Simulation summary

At the DFT-PBEsol level, the (10-10) surface of Ti2Ga (space group P63/mmc) (3.9 Å film) shows a surface energy per unit area of 2.32 J/m².

At the DFT-PBEsol level, Ru2GeSi (space group P21) (remark: without LO-TO splitting) shows a highest phonon wavenumber at q = 0 (without LO–TO splitting) of 428 1/cm.